Ge3Si5 (space group Amm2), v(Si)⁰ (next to 4 Ge), simulation box of 32 atoms by rev-vdW-DF2 → calculated energy gap between occupied and unoccupied states 0.000 eV
Sn4SeTe3 (space group C2/m), Al substituting for Sn (next to 2 Se and 4 Te), 25% Al by DFT (LDA) → calculated energy gap between occupied and unoccupied states 0.000 eV